DFT results

RbK₂LaI₆ (rubidium potassium lanthanum iodide) in R3, no. 146 was studied in hybrid DFT (HSE06), where its computed smallest valence-to-conduction band gap at the same k-point equals 4.774 eV. ZnO (zinc oxide) in P3m1, no. 156 ((0001) biaxial strain, ε = -2.4%) was studied in GW (G₀W₀@HSE06), where its computed smallest valence-to-conduction band gap at the same k-point equals 2.978 eV. Measurements on unstrained ZnO (P63mc) find a band gap of 3.37 eV (300 K). Within GW (G₀W₀@PBEsol), ordered SnPbSTe₀.₅Se₀.₅ in Pm, no. 6 is found to have a computed smallest valence-to-conduction band gap at the same k-point of 1.264 eV. Within DD-RSH-CAM, K₂RbNaOI₂ in I4mm, no. 107 is found to have a computed smallest valence-to-conduction band gap at the same k-point of 4.357 eV.